Calculated properties

When CuAlTiSe4 [I-4] is calculated with GGA-PBEsol, the calculated VBM–CBM gap is 0.85 eV.
We ran PET-OMat-S (machine-learned potential) on Rh$_{3}$PtAl$_{4}$ [R$\bar{3}$m] and found that its elastic constant C$_{11}$ is 274.0 GPa, its elastic constant C$_{12}$ is 164.5 GPa, its elastic constant C$_{13}$ is 121.1 GPa, its elastic constant C$_{33}$ is 315.2 GPa and its elastic constant C$_{44}$ is 13.22 GPa.